Within r²SCAN, monoclinic Ge2NiPt in No. 11 is found to have an absorption cross section per unit volume of a small sphere in water from 400 to 700 nm of 12 μm²/μm³ and an absorption cross section per unit volume of a small sphere in water from 700 to 1350 nm of 5.7 μm²/μm³.

Within r2SCAN+rVV10, cubic EuFr2I6Na in No. 225 is found to have a Eu local moment of 6.43 Bohr magnetons and an I local moment of -0.06 Bohr magnetons.

Within r²SCAN, monoclinic Ca6Pd3Pt in No. 11 is found to have an average Bader volume of Ca of 16.6 Å³, an average Bader volume of Pd of 42.5 Å³ and an average Bader volume of Pt of 39.0 Å³.

Within r²SCAN, orthorhombic BiK2MoO8P in No. 73 is found to have an energy offset between the first and second valence bands of 0.00 eV.

monoclinic CsF6HHg in No. 8 was studied in r²SCAN, where its me* (DOS) equals 13 m_e, its electron effective density of states (Nc) at 300 K equals 1.2e+21 cm^-3, its spacing of the two lowest CBs equals 4.86 eV, its hole eff. mass equals 1.9 m_e, its mh* (DOS) equals 8.7 m_e and its valence-band effective DOS at 300 K equals 6.4e+20 cm^-3.

monoclinic N8Ru3Sr8 in No. 12 was studied in r²SCAN, where its average Bader volume of Sr equals 18.8 Å³, its average Bader volume of Ru equals 25.7 Å³ and its average Bader volume of N equals 17.6 Å³.

Within r²SCAN, the 119Sn Mössbauer spectrum of Sc3Rh2PdSn3 in P-62m is found to have a δIS (Sn, rel. to CaSnO3 or SnO2) of 1.66 mm/s, a Mössbauer quadrupole splitting of tin of -1.38 mm/s, an EFG tensor eigenvalue Vzz for Sn of 14.7 ×10²¹ V/m² and a Sn quadrupolar asymmetry parameter ηQ of 0.91.

Within r²SCAN, tetragonal CuIn2Sc in No. 139 is found to have an average Bader volume of Sc of 12.1 Å³, an average Bader volume of Cu of 17.1 Å³ and an average Bader volume of In of 24.2 Å³.

monoclinic SScSe in No. 12 was studied in r²SCAN, where its electron mass 20° off the ab-plane normal equals 0.34 m_e, its me* along b equals 0.66 m_e and its effective electron mass at 20° to the a direction equals 1.1 m_e.

Within r²SCAN, orthorhombic CuRu5Zr6 in No. 71 is found to have a formation energy of -0.60 eV per atom.

Within r²SCAN, orthorhombic IrTiZr in No. 62 is found to have an ε2^inter(3 eV) of 17 and an ε2^inter(5 eV) of 12.

Within r²SCAN, hexagonal Fe6Sn6Ti in No. 191 is found to have a λ at the reflectance dip of 740 nm and a reflectance at the local minimum of the reflection spectrum of 54 %.

orthorhombic BCuRh2 in No. 63 was studied in r²SCAN, where its EFG tensor eigenvalue Vzz for Rh equals -2.75 ×10²¹ V/m², its Rh quadrupolar asymmetry parameter ηQ equals 0.40, its EFG tensor eigenvalue Vzz for Cu equals -0.56 ×10²¹ V/m², its Cu quadrupolar asymmetry parameter ηQ equals 0.51, its magnitude of e²qQ/h at the Cu site equals 2.96 MHz and its max. NQR freq. (Cu) equals 1.54 MHz.

tetragonal Sb2ScTi3 in No. 107 was studied in r²SCAN, where its occupation n_5p per Sb atom equals 3.9 and its occupied Sb 5p band center relative to the Fermi level equals -3.62 eV.

monoclinic C10H12As2Cl4O2S2 in No. 14 was studied in r2SCAN+rVV10, where its mean net atomic charge of C from Bader analysis equals 0.17 e, its mean net atomic charge of H from Bader analysis equals 0.07 e, its mean net atomic charge of As from Bader analysis equals 1.21 e, its mean net atomic charge of O from Bader analysis equals -1.16 e, its mean net atomic charge of S from Bader analysis equals -0.32 e and its mean net atomic charge of Cl from Bader analysis equals -0.49 e.

Within r²SCAN, orthorhombic Cu9La3Pd2 in No. 71 is found to have an occupation n_3d per Cu atom of 9.7 and an occupied Cu 3d band center relative to the Fermi level of -3.00 eV.